First-principles data

We ran BEEF-vdW on rev-vdW-DF2 geometries on an ordered monolayer of the alcohol C8H18O (R-OH → RO* + H*, R = octyl, H* on a surface anion) on clean β-Ga2O3 (010) surface (2.91 molecules per nm², 2 per cell) (remark: this kind of calculation missed its lab check; such changes were mostly too negative; includes a rearrangement of the surface) and found that its change in work function on coating (the step in the vacuum level, with no band bending) is -0.01 eV.